First-principles data

We ran ωB97X-D3(BJ) on gaseous InCl(NH2)2⁺ (doublet, cation of: diamidochloroindium) and found that its lowest Hirshfeld group spin population among the amido ligands is 0.01 and its maximum spin population on an individual amido ligand from Hirshfeld analysis is 0.96.